Computed values

When Hf3Al4B2 (R32) is calculated with DFT-r2SCAN (remark: doubtful: the cell and its end members may not have kept one structure), the energy of mixing from HfB2 and HfAl2 in the P6/mmm structure is 348.4 meV/atom.